When a regular Si-Si bond near the SiO2/Si(001) interface (model 3) (1.6 Å into the Si from interface 1, total charge 0, reaction: Si-Si + NH3 → Si-NH2 + H-Si) is calculated with HISS (remark: one path at one site in one model; not checked against measurements), the relative energy of the initial state (zero: separated neutral site and NH3 gas molecule) is 0.13 eV, the ETS − E(site⁰) − E(NH3, gas) is 3.12 eV and the ΔEFS vs. neutral site + NH3(g) is 1.23 eV.